With LDA, we obtain for Ge substituting for Al in CaCu2Al2 in I4/mmm (1 in 10) an electronic density of states near the Fermi level (within about 0.4 eV) of 0.461 states/eV per atom.
Calculations on ordered MnP0.25Sb0.5As0.25 in No. 6 with r2SCAN (remark: doubtful: it relaxed to a cell whose proportions differ from the given one's by over 8%) yield an electronic density of states near the Fermi level (within about 0.4 eV) of 0.420 states/eV per atom, a spin polarization near the Fermi level of 9.13 %, a highest spin moment of any atom of 3.977 Bohr magnetons and an enthalpy of mixing ΔH_mix from the Pm end members Mn4PAs3 and Mn4PSb3 of 56.59 meV atom⁻¹.
Calculations on Ga replacing Zn (Ga_Zn) (6-fold site) in intermetallic Au6Zn8Sn in No. 148 (1 in every 16 substituted) with vdW-DF (remark: doubtful) yield an electronic density of states near the Fermi level (within about 0.4 eV) of 0.236 states/eV per atom.
With r2SCAN+D3(BJ), we obtain for Hf replacing Ta (Hf_Ta) in intermetallic TaPdCu4 in No. 216 (1 in every 4 substituted) (remark: doubtful: the average over energy may be far from the value at the Fermi level itself, and can even change the other way) an electronic density of states near the Fermi level (within about 0.4 eV) of 0.445 states/eV per atom.
With r2SCAN, we obtain for BaZn2Si2 (barium zinc silicide) in No. 139 an electronic density of states near the Fermi level (within about 0.4 eV) of 0.168 states/eV per atom.
With PBEsol, we obtain for Co substituting for Cu in CuMoO4-III in P-1 (1 in 4) (remark: not the ground state; doubtful: the moment doesn't fit the electron count, so bands are partly filled on this k-mesh) an electronic density of states near the Fermi level (within about 0.4 eV) of 0.419 states/eV per atom, a spin polarization near the Fermi level of -52.90 %, a total spin moment per cell of 5.775 Bohr magnetons and a highest spin moment of any atom of 2.564 Bohr magnetons.
With LDA, we obtain for Hg replacing Al (Hg_Al) in InAlTe3 (indium aluminum telluride) in No. 160 (1 in every 7 substituted) (remark: doubtful: the result may have an error that comes from the set-up or the analysis) an electronic density of states near the Fermi level (within about 0.4 eV) of 0.389 states/eV per atom.
Calculations on a neutral Ru antisite on the Au site (Ru_Au) in intermetallic RuAuZn2 in No. 123 (supercell size: 32 atoms) with optB88-vdW yield an electronic density of states near the Fermi level (within about 0.4 eV) of 0.628 states/eV per atom.
With r2SCAN, we obtain for Ga substituting for Ge (4-fold site) in Sr2MgAu4Ge3 in C222 (1 in 9) an electronic density of states near the Fermi level (within about 0.4 eV) of 0.409 states/eV per atom.
With PBEsol, we obtain for intermetallic Fe5Co7 in No. 156 (remark: doubtful) an electronic density of states near the Fermi level (within about 0.4 eV) of 1.391 states/eV per atom, a spin polarization near the Fermi level of -9.30 % and a highest spin moment of any atom of 2.116 Bohr magnetons.
With rev-vdW-DF2, we obtain for a neutral Sc antisite on the Ru site (Sc_Ru) in intermetallic ScRuGa in No. 189 (supercell size: 27 atoms) an electronic density of states near the Fermi level (within about 0.4 eV) of 0.602 states/eV per atom.
With r2SCAN, we obtain for neutral interstitial C (C_i) in intermetallic Pd2AuIn in No. 123 (supercell size: 32 atoms) an electronic density of states near the Fermi level (within about 0.4 eV) of 0.323 states/eV per atom.